Computed values

When the band of the bend of CH bonded to two C and Hf (mixed with the C-C stretch of CH bonded to two C and Hf; skeletal bend at Hf bonded to six C and two O; the 4th highest in wavenumber of 7 such; one mode per cell) at the reacting site after the step O-H* + Hf(MeCp)2Me(OMe) → O-Hf(MeCp)Me(OMe)* + MeCpH on OH-terminated α-cristobalite SiO2(101) with 4.9 single Si-OH groups per nm² (cell area 1.6 nm²) is calculated with r2SCAN+rVV10 (remark: not checked against measurements; the product may have lower forms), the surface-normal component of the infrared intensity per cell is 0.6 km/mol.

When the reaction Cl* + H* → HCl(g) (recombinative desorption) at two bonded surface atoms (Ga-Cl and P-H) on (110) surface of GaP, otherwise clean (1.25 nm² supercell) is calculated with r2SCAN+rVV10 (remark: its k-points omit Γ, so the gap may be too wide), the lowest unoccupied eigenvalue of the final-state slab (E_vac = 0, any gas-phase product removed) is -3.92 eV.

We ran r²SCAN on P on Si's site next to Sc on Si's site in 4H-SiC in P63mc (4H polytype, charge +1, C1 symmetry, atom: the defect's P, with 4 C as neighbours) and found that its ωE (stiffest axis, all other atoms clamped) is 551 1/cm, its second-highest vibrational wavenumber from the single-atom partial Hessian (all other atoms frozen) is 509 1/cm and its lowest vibrational wavenumber from the single-atom partial Hessian (all other atoms frozen) is 504 1/cm.

We ran ωB97X-D3(BJ) on the gas-phase protonolysis TS for Ga(C2H5)(CH3O)2 + CH3OH → Ga(CH3O)3 + C2H6 (reaction path with spin multiplicity 1) and found that its breaking Ga–C bond length is 2.18 Å, its Mayer bond order (MBO) of the Ga–C bond being broken is 0.59, its breaking H–O bond length is 1.25 Å, its Mayer bond order (MBO) of the H–O bond being broken is 0.41, its bond-forming Ga···O distance is 1.95 Å and its forming-bond Ga-O Mayer BO is 0.60.

When HCOOH* → HCO* + OH* on rhodium(111) with a preadsorbed acac layer of 1.3 acac per nm² (1.57 nm² cell, acac: acetylacetonate) is calculated with optB88-vdW//rev-vdW-DF2 (remark: not checked against measurements), the surface reaction energy ΔE, each adsorbate in its own cell is -0.07 eV.

We ran CCSD(T)//ωB97X-D3(BJ) on gaseous AuMe(PMe3) (name: methyl(trimethylphosphine)gold) (remark: not checked against measurements) and found that its ionisation energy (vertical) is 8.29 eV and its ionization energy (adiabatic) is 7.81 eV.

We ran LAK on r2SCAN geometries on a Zn atom (bonded to 4 O at 1.91 to 2.02 Å) in amorphous gallium-zinc oxide (5:1 Ga:Zn) (quenched sample no. 5, free of defects) (remark: such values missed their lab check; a learned potential made the glass) and found that its ⁶⁷Zn quadrupole coupling constant (C_Q) is 19.6 MHz.

We ran HSE06 on the complex formed by Ga-site Ca and a vacant O site in beta-Ga2O3 (4 O around the Ga site (mean 1.84 Å) and 3 Ga around the O site (mean 1.91 Å), M = 2 μ_B for charge +3, 1 μ_B for charge +2) and found that its configuration-coordinate difference ΔQ between the q = +3 and q = +2 equilibrium geometries is 2.74 amu^½ Å and its maximum ionic displacement between the +3 and +2 charge states is 0.21 Å.

When a Ti atom (bonded to 5 N at 2.05 to 2.19 Å and 1 O at 2.17 Å; bonded to the added O; 4.2 Å into the electrode from the electrode's outer plane) at O on N's site (4.2 Å into the electrode from the electrode's outer plane) in a stack of TiN(001)/amorphous SiO2/TiN(001) with an excess of 1.7 O atoms nm⁻² is calculated with r2SCAN ΔSCF (remark: atoms' shifts narrowly missed their lab check; one small model of the interface), the Ti 2p BE shift vs. the same atom without the defect is 0.03 eV.

When loss of one Cl atom from adsorbed Al(CH3)Cl2 to the surface, forming Al(CH3)Cl* and Cl*, on Al-terminated Ni2Al3(10-11) is calculated with r2SCAN+rVV10//rev-vdW-DF2 (remark: this method puts whole depositions too far uphill), the surface reaction energy ΔE, each adsorbate in its own cell is 0.21 eV.

When a surface Ga atom (bonded to 3 N, and to F of the adsorbate; 0.1 Å above the adsorbate-free surface's top heavy atom) beside reacted NF3 (split into N2 (with N from the slab, on Ga) and 3 × F (on Ga)) on clean GaN(10-10) surface (areal coverage of 1.01 per square nanometer) is calculated with HSE06 ΔSCF on r2SCAN+rVV10 geometries (remark: its lab check passed, but had no case like this; its calibration, in a metal, may not carry over; other products may be lower), the Ga 2p3/2 core ionization energy (relative to the vacuum level of the surface with no adsorbate, calibrated using one experimental peak) is 1121.28 eV.

We ran transition-state theory on r2SCAN+rVV10 on one N2 molecule in non-crystalline Sc2O3 (remark: not checked against measurements; a learned potential made the glass; for the intact gas, which may also react with the glass; uncertain by an order of magnitude or more; a real film may be far more permeable; in some cells a lower path may be missing, or the gas is partly an ion, which semilocal DFT favours, or one of the path's saddles is unconfirmed, so the barrier may be too low) and found that its 5-cell median of log₁₀ permeability at 25 °C in the dilute limit, with permeability in mol·m/(m²·s·Pa) is -86.5, its 5-cell median of log₁₀ permeability at 200 °C in the dilute limit, with permeability in mol·m/(m²·s·Pa) is -60.4 and its 5-cell median of log₁₀ permeability at 400 °C in the dilute limit, with permeability in mol·m/(m²·s·Pa) is -47.1.

We ran r2SCAN+rVV10 on (001)-oriented polar orthorhombic Hf0.5Zr0.5O2 (space group Pca2_1) between short-circuited (110)-oriented molybdenum electrodes (8 cation planes thick, ordered alloy, bcc Mo strained to fit the film, abrupt single-domain model, polarization counted from cubic fluorite, with Mo in place of all the outermost cations and 1 O added for each outermost cation at its top interface, polarized away from the top interface, at the interface that the polarization points toward) (remark: not checked against measurements; the film became distorted at an interface; the film reconstructed here) and found that its 2D density of Zr(film)···Mo(electrode) close contacts is 13.9 per nm², its shortest Zr(film)–Mo(electrode) distance is 2.82 Å and its interatomic distance averaged over Zr(film)···Mo(electrode) contacts is 3.21 Å.

We ran HSE06 on substitutional F on the O site in amorphous Ga-Zn-O (Ga:Zn = 2:1) (O site, d(Ga–O) = 1.81, 1.88 Å and d(Zn–O) = 1.99 Å in the defect-free cell) (remark: a learned potential made the glass; not checked against measurements; one site in one model; one of its charges may have a lower form; includes a lasting rearrangement of the glass) and found that its (+/-) thermodynamic transition level below the conduction band edge is -0.11 eV.

When a Zn atom (bonded to 4 O; 2.65 Å from the defect) at an O vacancy (charge +2; the missing O was bonded to 5 Zn; nearest metals Zn at 2.3 Å, Zn at 2.3 Å, Zn at 2.4 Å, Zn at 2.6 Å and Zn at 2.7 Å) in amorphous gallium-zinc oxide (1:5 Ga:Zn) is calculated with r²SCAN (remark: such values missed their lab check; a learned potential made the glass; includes a lasting rearrangement of the glass), the ⁶⁷Zn quadrupole coupling constant (C_Q) is 26.2 MHz and the EFG tensor asymmetry is 0.65.

We ran harmonic transition-state theory on RPBE//rev-vdW-DF2 on the dissociation of adsorbed HI into adsorbed H and I on Ru(0001) with 11.8 preadsorbed O atoms per nm² (surface cell area 1.02 nm²) (remark: any barrier to entering the layer is left out; the saddle is mainly another motion than the bond's breaking) and found that its base-10 logarithm of the reaction probability per incident gas molecule at 300 °C, if not blocked by the layer is -5.7.

We ran rev-vdW-DF2 on cyclo[CCCHCHCH] on D0₂₃ ZrAl3(110) with Al termination (remark: this method missed its lab check) and found that its formation energy relative to CH4(g) and H2(g) is 5.69 eV.

We ran RPBE on Cu diffusion along the coincidence interface of Rh(111) with β-Si3N4(0001) (domain-matched at 25:3 surface unit cells, 30° twist, Si3N4 carrying strains of 2% and 2%) (remark: the same calculation in r2SCAN missed its lab check; an idealized interface) and found that its ΔE_seg (reference: most stable solute site in bulk Rh, negative = segregation favored) is -0.51 eV.

When a Zn atom (bonded to 5 O; 2.28 Å from the defect) at an O vacancy (charge +2; the missing O was bonded to 1 In, 1 Ga and 2 Zn; nearest metals Ga at 2.3 Å, Zn at 2.3 Å, Zn at 2.5 Å, In at 2.6 Å and Zn at 3.1 Å) in amorphous In-Ga-Zn oxide (In:Ga:Zn = 3:2:1) is calculated with HSE06 on r2SCAN geometries (remark: such values missed their lab check; a learned potential made the glass), the ⁶⁷Zn quadrupole coupling constant (C_Q) is 21.2 MHz.

When Al-doped tetragonal (P42/nmc) ZrO2 with Al on 12.5% of cation sites and compensating vacancies on 3.12% of O sites (film constrained in plane to the (001) net of the polar phase, biaxially strained by -2%, own lowest-energy orientation, alloy modeled by one Zr28Al4O62 SQS) is calculated with HSE06 on r2SCAN+rVV10 geometries (remark: the same calculation in r2SCAN+rVV10 missed its lab check; the polar phase is strongly distorted; the tetragonal cell is distorted, and is tetragonal only on average), the total energy relative to the ferroelectric orthorhombic (Pca2_1) film is -27.6 meV per formula unit.

When a Zn atom (bonded to 4 O; 2.42 Å from the defect) at interstitial H (charge +1; as a hydroxyl; nearest metals Zn at 2.4 Å, Zn at 2.5 Å, Zn at 2.6 Å, Ga at 2.9 Å and Zn at 3.2 Å) in amorphous indium gallium zinc oxide with an atomic ratio of In:Ga:Zn = 2:1:3 is calculated with HSE06 on r2SCAN geometries (remark: such values missed their lab check; a learned potential made the glass; includes a lasting rearrangement of the glass), the ⁶⁷Zn quadrupole coupling constant (C_Q) is -11.3 MHz.

When Ge at the Σ13 (320)[001] symmetric tilt grain boundary in fcc Cu (one solute atom per 0.69 nm²) is calculated with r²SCAN (remark: not checked against measurements), the free-surface segregation energy, ΔE_seg^FS, relative to substitutional solute in bulk Cu, for the lowest-energy site on either fracture surface (negative = segregation favored) is -0.98 eV.

When the B step (close-packed, with a triangular microfacet) on the Ti-ended (111) surface of TiN in Fm-3m (unreconstructed, one layer high, from the vicinal (332) surface with terraces 13.8 Å wide, second lowest-energy edge termination in PBEsol at midway chemical potentials, whose least coordinated atom is Ti with 2 neighbours, with 0.33 fewer N atoms per period than the crystal and its terraces would have, mean over the Ti atoms with 3 neighbours within 2.53 Å) is calculated with PBEsol, the atomic shift from the bulk-truncated position perpendicular to the vicinal plane (positive toward the vacuum) is -0.07 Å, the average relative bond-length change Δd/d_bulk is -3.3 % and the centre of the occupied d band (εd − EF) is -2.41 eV.

We ran HSE06 (partly with r2SCAN force constants) + T-matrix and Boltzmann transport on Mg-site Pd in rock-salt MgO (charge state +2, free-carrier scattering neglected, defect concentration 1 × 10²⁰ cm⁻³) (remark: the same calculation in r2SCAN missed its lab check on dopants that give free carriers; the defect's scattering is probably a little low) and found that its mean defect scattering rate of 2 THz phonons is 1.0 ns⁻¹, its mean defect scattering rate of 3 THz phonons is 6.0 ns⁻¹, its mean defect scattering rate of 4 THz phonons is 28 ns⁻¹, its mean defect scattering rate of 6 THz phonons is 170 ns⁻¹, its mean defect scattering rate of 8 THz phonons is 96 ns⁻¹ and its mean defect scattering rate of 12 THz phonons is 160 ns⁻¹.